DFT results

Within HSE06-D3(BJ)//r²SCAN+rVV10, the reaction AlBr* + 2 F* → Al vacancy + AlF2Br(g) at a top Al atom (originally bonded to 3 F and 3 O) on fluorinated α-Al2O3(0001), with 10.2 F per nm² (in a rebuilt form of the surface, 1.37 nm² cell) (remark: not checked against measurements; the starting site has a lower form; the surface has many rebuilt forms, and lower ones may exist) is found to have an etch product desorption energy of 4.62 eV.